Computed values

## silicon, complex of substitutional Au and H in an interstitial position, spin state with total moment 1 μB for defect charge -1 and 0 μB for defect charge -2
r2SCAN results
remark: one charge would lose its carrier to a band
mass-weighted displacement ΔQ between the charge states (-1/-2): 2.12 amu^½ Å
largest displacement of an atom between the charge states (-1/-2): 0.29 Å

## amorphous In-Ga-Zn oxide (In:Ga:Zn = 4:1:1), In atom (neighbours O at 2.05, 2.05, 2.23 and 2.32 Å; H at 1.86 Å; nearest metal In at 3.14 Å; 1.86 Å from the defect) at an O vacancy holding two H (charge +2; as one H on metal and a hydroxyl; the missing O was bonded to 4 In; nearest metals In at 2.1 Å, In at 2.2 Å, In at 2.3 Å, In at 2.7 Å and In at 3.6 Å)
HSE06 on r2SCAN geometries results
remark: such values missed their lab check, which had only other elements; a learned potential made the glass; includes a lasting rearrangement of the glass
quadrupole coupling C_Q of ¹¹⁵In: -296 MHz
field-gradient asymmetry η: 0.42

## Heusler Rh₂CuSn in No. 225, crystal structure from r2SCAN
LAK results
product ρλ of resistivity and mean free path (constant mean free path): 13.4 ×10⁻¹⁶ Ω m²

## freestanding (110)-oriented tetragonal ZrO₂ (P42/nmc) thin film with a thickness of 6 cation layers, indexing cell 3.6 Å × 3.6 Å × 5.2 Å, HF uptake of 2 per 26 Å² per side
LDA on r2SCAN+rVV10 geometries results
remark: not checked against measurements
surface energy (mean of both faces, relative to the crystal and free HF at 0 K): -1.21 J/m2
energy relative to the bulk monoclinic (P21/c) phase and free HF at 0 K: -277.3 meV per cation
energy of the crystal that it was cut from relative to the bulk monoclinic (P21/c) phase: 54.7 meV per cation
energy change from the bare film (per HF taken up, negative if favorable): -2.773 eV

## a-InGaZnO (In:Ga:Zn = 1:4:1), O atom (bonded to 3 Ga at 1.86 to 1.99 Å), non-defective cell, melt-quench realization 1
LAK on r2SCAN geometries results
remark: such values missed their lab check; a learned potential made the glass
quadrupole coupling C_Q of ¹⁷O: 5.90 MHz

## CuAu-ordered GaAlAs₂ in No. 115, Ga-site Cr, ordered alloy
HSE06 results
remark: less sure for a partly filled d or f shell; a charge may not be stable; this method missed its lab check
transition level above valence band (-1/-2): 1.79 eV
transition level below conduction band (-1/-2): 0.06 eV

## H at an interstitial site near the interface between HfO₂/SiO₂ and strained Si₀.₇₅Ge₀.₂₅(001) (in-plane lattice parameter of Si), 0.7 Å into the amorphous SiO2 from interface 4, the lower (001) face of Si0.75Ge0.25 against SiO2, bonded to 1 O at charge +1, bonded to 1 Si at charge -1, Fermi level at the VBM of Si0.75Ge0.25, against H2 molecules
HISS results
remark: one site in one model; not converged with the cell's size; its depth differs with its charge; not checked against measurements
formation energy (charge -1): 0.63 eV

## amorphous InGaZnO₄ with 6.9 OH groups/nm², N atom (in C11H24N3Zr; bonded to 2 C and Zr, and to Ga of the surface) of reacted ZrCp(NMe2)3 (turned into C11H24N3Zr (with H from the slab, on Ga and O)), adsorbed at an areal density of 0.86/nm²
PBEsol ΔSCF on r2SCAN+rVV10 geometries results
remark: its lab check passed, but had no case like this; one small patch, and a learned potential made the glass; the surface is metastable, as it has a lower form; other products may be lower
core-level N 1s binding energy (from the vacuum level of the adsorbate-free surface, calibrated to one measured line): 403.79 eV